Computed values

| crystal | space group | system | functional | remark | isotropic hyperfine interaction with the ²⁹Si nucleus [MHz] | silicon-29 dipolar hyperfine coupling constant (A∥ − A_iso)/2 [MHz] |
|---|---|---|---|---|---|---|
| c-Si | - | Ge_{Si}-V_{Si} complex, charge -1, spin 3/2, about C3v symmetry, nucleus: Si with 3 Si at 2.35 to 2.37 Å and 1 Ge at 2.44 Å, 4.37 Å from the atom with the most spin, mean of 3 alike | r²SCAN on HSE06 geometries | the ground state is unsure; the isotropic part lacks core polarization | -13.8 | -2.35 |
| α-quartz SiO2 | P3221 | Ge on Si's site next to a vacancy of O, charge +1, spin 1/2, about C1 symmetry, nucleus: Si with 4 O at 1.61 to 1.62 Å, 3.2 Å from the atom with the most spin | r²SCAN on HSE06 geometries | this charge is never the stable one; the isotropic part lacks core polarization | -25.5 | -2.25 |
| beta-Si3N4 | P6_3/m, No. 176 | Sb_{N} defect, charge +1, spin 1/2, on the N site with 3 Si at a mean 1.74 Å, about Cs symmetry, nucleus: Si with 4 N at 1.72 to 1.74 Å, 4.17 Å from the atom with the most spin, mean of 2 alike | PBEsol on HSE06 geometries | this charge is never the stable one; the isotropic part lacks core polarization | -11.8 | -1.05 |
| 4H-SiC | P63mc | Ni on Si's site, 4H polytype, charge -1, spin 3/2, on the hexagonal site of Si, about C3v symmetry, nucleus: Si with 4 C at 1.88 to 1.89 Å, 6.17 Å from the atom with the most spin, mean of 3 alike | r²SCAN on HSE06 geometries | the isotropic part lacks core polarization | -1.64 | -0.15 |